With PET-OMat-S (machine-learned potential), we obtain for HfZr₂Zn₃ (space group P4/mmm) a shear modulus (Hill average) of 39.56 GPa, a Young's modulus (Hill average) of 105.7 GPa, an elastic constant C11 of 130.3 GPa, an elastic constant C12 of 96.62 GPa, an elastic constant C13 of 96.27 GPa and an elastic constant C33 of 131.1 GPa.

With r2SCAN, we obtain for SrCa₂NP (space group P4/mmm) a formation energy of -1.12 eV per atom.

Calculations on zinc-blende beryllium sulphide with LDA yield a volume of 13.8 Å³ per atom.

With optB86b-vdW, we obtain for NaLiAu₂Pb₂Te₄ (space group P2) a mean electron effective mass of 0.28 electron masses.